CaYAlO$_4$ in I4mm was studied in DD-r2SCANH with spin-orbit coupling, where its difference between the lowest direct and fundamental band gaps (E$_{dir}$ − E$_g$) in DD-r2SCANH equals 0.60 eV.